Simulation summary

crystal  space group  system  theory  result  expt.
arsenic(III) selenide  C2/m  $\mathrm{Ga_{As}}$ (3-fold site), 1-in-12 replacement  DD-RSH-CAM  calculated largest energy gap near the Fermi level 1.129 eV; calculated highest occupied to lowest unoccupied eigenvalue gap 1.129 eV  undoped As2Se3 (amorphous): optical gap 1.8 eV (300 K, optical absorption)
MgP$_2$ (magnesium phosphide)  Pna2$_1$  $\mathrm{Se_{P}}$ (site 2 of 2), 1-in-16 replacement  r2SCAN  ΔE$_{sub}$ 0.70 eV  -